Calculated properties

[r2SCAN+rVV10] one Co atom on free-standing monolayer 1H-WS2 with one S vacancy in the upper face, at the transition state for passing through: energy cost of deforming the sheet = 3.63 eV
[r2SCAN+rVV10] one Ca atom on free-standing monolayer h-BN with a single B vacancy whose 3 rim atoms are replaced by O, at the transition state for passing through: energy cost of deforming the sheet = 7.83 eV
[r2SCAN+rVV10] single Zr atom on freestanding 1H-MoS2 monolayer with two adjacent S column vacancies (four S atoms missing), at the transition state for passing through: energy cost of deforming the sheet = 2.18 eV
[r2SCAN+rVV10] Hf single atom + V_Se(top) in free-standing 1H-WSe2 monolayer, at the transition state for passing through: energy cost of deforming the sheet = 1.82 eV
[r2SCAN+rVV10] one Cu atom on free-standing monolayer 1H-WS2 with one W vacancy, at the transition state for passing through: energy cost of deforming the sheet = 0.19 eV
[r2SCAN+rVV10] single Ir atom on freestanding 1H-WSe2 monolayer with two adjacent Se column vacancies (four Se atoms missing), at the transition state for passing through (remark: the top is a crossing of two electronic states): energy cost of deforming the sheet = 2.22 eV
[r2SCAN+rVV10] Bi adatom on freestanding h-BN monolayer with a one-ring, six-atom pore, 6 rim atoms each bonded to one H, at the transition state for passing through: energy cost of deforming the sheet = 3.10 eV
[r2SCAN+rVV10] single Al adatom on a free-standing pristine 1T-PtSe2 monolayer, at the transition state for passing through: energy cost of deforming the sheet = 4.05 eV